| Crystal | System | Theory | Remark | Segregation energy at the most favorable segregation site, referenced to the lowest-energy bulk Ru site (negative means segregation is favorable) [eV] |
|---|---|---|---|---|
| B at the (11-22)[1-100] symmetric tilt grain boundary in hcp Ru | 1.06 solute atoms per nm² | r²SCAN | this method missed its lab check | -1.52 |